Compound; Symmetry; Case; Method; Result
W2MoGe2Si4; Fmm2; -; DFT-r2SCAN; "lattice constant a 4.597 Å; lattice constant b 13.78 Å; lattice constant c 7.933 Å; density 9.532 g/cm³; mean distance to the nearest neighbour 2.596 Å; shortest distance between two atoms 2.578 Å"
trigonal Ga3PAsSb; P3m1; antimony-site selenium, substitution level 1/4; DFT-PBE; "lattice constant a 4.116 Å; lattice constant c 10.08 Å; mean distance from the doped site to its 4 nearest neighbours 2.605 Å; change in volume per atom -0.614 %"
monoclinic InGaO3; C2/m; gallium-site zinc, doped with 12.5% zinc; DFT-PBEsol; "lattice constant a 13.04 Å; lattice constant b 3.243 Å; lattice constant c 6.006 Å; mean distance from the doped site to its 4 nearest neighbours 1.932 Å; change in volume per atom 0.560 %"
monoclinic CuFeCl4; C2/m; -; rev-vdW-DF2; "lattice constant a 11.60 Å; lattice constant b 3.438 Å; lattice constant c 6.308 Å; density 3.479 g/cm³; mean distance to the nearest neighbour 2.396 Å; β of the conventional cell 97.55 °"
1T-TaSe2; P-3m1; tantalum-site indium, -3% (0001) epitaxial strain, dopant fraction 1/9; PBE+D3(BJ); "lattice constant a 3.337 Å; lattice constant c 6.277 Å; mean distance from the doped site to its 6 nearest neighbours 2.651 Å; change in volume per atom 0.374 %"
ScGaAl2N4; Pm; -; DFT-r2SCAN; "lattice constant a 5.151 Å; lattice constant b 3.220 Å; lattice constant c 5.597 Å"
rhombohedral HfTi4N5; R-3m; nitrogen-site carbon (site 2 of 3), substitution level 1/20; DFT-PBEsol; "lattice constant a 3.028 Å; lattice constant c 36.90 Å; mean distance from the doped site to its 6 nearest neighbours 2.157 Å; change in volume per atom 0.356 %"
tetragonal PtNiSi2; P4mm; -; DFT-r2SCAN; "lattice constant a 3.288 Å; lattice constant c 4.833 Å; density 9.851 g/cm³; mean distance to the nearest neighbour 2.346 Å; shortest distance between two atoms 2.295 Å"